Computed values

Within r²SCAN molecular dynamics, one impact of a neutral 25 eV Kr atom on initially clean Si(100)-p(2×2) buckled-dimer surface with Cl at a coverage of 10.2 × 10¹⁴ cm⁻² (normal incidence, aim point 0.1 Å from the highest-lying Si, line–atom distances 1.85 Å (Cl, 1.0 Å above top) and 0.10 Å (Si, at top), 0 K slab) (remark: not checked against measurements; one trajectory, not a mean) is found to have a final kinetic energy of the scattered Kr atom of 0.90 eV, a reflected Kr energy as a percentage of its incident energy of 3.6 %, an angle of emergence of the backscattered Kr from the normal of 38 deg, a deflection angle of the reflected Kr from its incoming direction of 142 deg, a kinetic energy of the SiCl2 ejected from the front of 0.95 eV and an exit angle of the SiCl2 ejected from the front (from the normal) of 11 degrees.